Computed values

[r2SCAN] Ti4CoSn (P4/mcc): density ρ = 5.97 g/cc
[HSE06] tetragonal Ba2PdIrO6 (I4/m, No. 87): computed smallest direct band-gap energy Eg,dir = 1.18 eV